DFT (PBEsol) gives rhombohedral intermetallic AgAl (#166) ((0001) plane strained biaxially by +2.4%) a lattice constant a of 2.990 Å, a lattice parameter c of 12.98 Å, a volumetric mass density of 6.683 g cm⁻³, a mean NN distance of 2.768 Å, a shortest bond length from Ag to its first coordination sphere of 2.768 Å and a longest Ag bond length in the first coordination shell of 2.990 Å.
DFT (PBEsol) predicts that HfGeO4 (I-4m2) (at 6 GPa) (remark: doubtful) has a lattice constant a of 3.792 Å, a lattice parameter c of 10.03 Å and an avg. NN distance at the Hf site (6 neighbors) of 2.047 Å.